Simulation summary

1. Nb4CN3 (space group #65): r2SCAN+rVV10 mean density of states in a window of roughly ±0.2 eV centred on EF 0.377 states/eV per atom
2. Cu3AsSe4 (space group I-42m), -1% biaxial strain in the (001) plane: r2SCAN meta-GGA strain perpendicular to the (001) plane 1.276 %
3. NiFe3N (space group #221), cell parameters taken from Fe3PdN: DFT-LDA mean density of states in a window of roughly ±0.2 eV centred on EF 1.366 states/eV per atom, DOS spin polarization near EF -35.81 %, largest single-site spin moment (m_max) 2.042 μB
4. V2AuGa (space group P4/mmm): revPBE (remark: doubtful) mean density of states in a window of roughly ±0.2 eV centred on EF 0.930 states/eV per atom, average band velocity magnitude at EF 2.460 10⁵ m/s
5. KCu3MnS4 (space group P-43m): DFT (PBEsol) mean density of states in a window of roughly ±0.2 eV centred on EF 0.581 states/eV per atom, DOS spin polarization near EF 100 %, largest single-site spin moment (m_max) 2.439 μB
6. TiZrSr2O6 (space group #127): SevenNet-0 (machine-learned potential) formation energy from the elements -3.22 eV per atom
7. TiIn2CrO6 (space group #187): PET-OMat-S (machine-learned potential) (remark: without LO-TO splitting) highest-frequency Γ mode without LO–TO splitting 613 1/cm
8. ZrOSe (space group #129): DFT (PBEsol) c33 237.3 GPa, c44 97.42 GPa, Poisson's ratio from the Hill-averaged bulk and shear moduli 0.272, polycrystalline P-wave velocity 6.246 km/s, isotropic aggregate VS 3.495 km/s, Debye characteristic temperature from elastic data 473.6 K